First-principles data

When Cu3TaSe2S2 (space group Cmm2, orthorhombic) is calculated with r2SCAN (remark: signs depend on the cell's orientation), the piezoelectric stress constant (e15) is 0.09 C/m², the piezoelectric stress constant (e24) is -0.13 C/m², the piezoelectric stress constant (e31) is 0.07 C/m², the piezoelectric stress constant (e32) is -0.13 C/m² and the piezoelectric stress constant (e33) is -0.01 C/m².
When NiFeGaO4 (space group P4_122, tetragonal) is calculated with r²SCAN+U and HSE06 (remark: signs depend on the cell's orientation), the piezoelectric stress constant (e14) is 0.00 C/m².
We ran r2SCAN on Zr2NiRuBi2 (space group I-42d, tetragonal) (remark: signs depend on the cell's orientation) and found that its piezoelectric stress constant (e14) is 0.64 C/m² and its piezoelectric stress constant (e36) is 0.71 C/m².
We ran PBEsol+U on CuFeP2O7 (space group P1, triclinic) (remark: signs depend on the cell's orientation) and found that its piezoelectric stress constant (e14) is 0.29 C/m², its piezoelectric stress constant (e16) is -0.35 C/m², its piezoelectric stress constant (e21) is 0.06 C/m², its piezoelectric stress constant (e22) is -0.15 C/m², its piezoelectric stress constant (e23) is -0.12 C/m² and its piezoelectric stress constant (e25) is -0.26 C/m².
We ran r2SCAN on AgMgVO4 (space group I-4, tetragonal) (remark: signs depend on the cell's orientation) and found that its piezoelectric stress constant (e14) is -0.15 C/m², its piezoelectric stress constant (e15) is 0.01 C/m², its piezoelectric stress constant (e31) is 0.13 C/m² and its piezoelectric stress constant (e36) is -0.30 C/m².
When HfZr2Ni4Bi4 (space group I-42m, tetragonal) is calculated with r2SCAN (remark: signs depend on the cell's orientation), the piezoelectric stress constant (e14) is -0.14 C/m² and the piezoelectric stress constant (e36) is -0.12 C/m².
We ran r²SCAN+rVV10 and r²SCAN on Ga2SbP (space group P-4m2, tetragonal) (remark: signs depend on the cell's orientation) and found that its piezoelectric stress constant (e15) is -0.26 C/m² and its piezoelectric stress constant (e31) is -0.22 C/m².
We ran r2SCAN on Rb2TiSi6O15 (space group Cc) (remark: signs depend on the cell's orientation) and found that its piezoelectric stress constant (e11) is 0.05 C/m², its piezoelectric stress constant (e12) is -0.16 C/m², its piezoelectric stress constant (e13) is -0.12 C/m², its piezoelectric stress constant (e15) is 0.02 C/m², its piezoelectric stress constant (e24) is 0.13 C/m² and its piezoelectric stress constant (e26) is 0.06 C/m².
We ran r²SCAN+U and HSE06 on MnTi2GeO6 (space group R3, rhombohedral) (remark: signs depend on the cell's orientation) and found that its piezoelectric stress constant (e11) is -1.52 C/m², its piezoelectric stress constant (e14) is -0.21 C/m², its piezoelectric stress constant (e15) is -1.03 C/m², its piezoelectric stress constant (e22) is 0.18 C/m², its piezoelectric stress constant (e31) is -0.85 C/m² and its piezoelectric stress constant (e33) is 0.43 C/m².
We ran r2SCAN on CuCNH2S2 (space group P212121) (remark: signs depend on the cell's orientation) and found that its piezoelectric stress constant (e14) is -0.12 C/m², its piezoelectric stress constant (e25) is -0.06 C/m² and its piezoelectric stress constant (e36) is 0.01 C/m².
We ran r²SCAN+rVV10 and r²SCAN on Ba2YScS5 (space group Cmc2_1, orthorhombic) (remark: signs depend on the cell's orientation) and found that its piezoelectric stress constant (e15) is 0.24 C/m², its piezoelectric stress constant (e24) is 0.08 C/m², its piezoelectric stress constant (e31) is 0.08 C/m², its piezoelectric stress constant (e32) is 0.21 C/m² and its piezoelectric stress constant (e33) is 0.24 C/m².
We ran r2SCAN on TiFeRhAl (space group F-43m, cubic) (remark: signs depend on the cell's orientation) and found that its piezoelectric stress constant (e14) is -0.76 C/m².